Computed values

PBEsol predicts that randomly distributed substitutional Si on Ta sites in hexagonal TaSi₂ [P6₂22, #180] (12.2 per 100 lattice sites, or 37% of the Ta sites) (remark: the lattice partly rebuilt itself on relaxing) has a shortest distance from Ta to the nearest Ta of 3.07 Å, a shortest distance from Ta to the nearest Si of 2.50 Å and a shortest distance from Si to the nearest Si of 2.27 Å.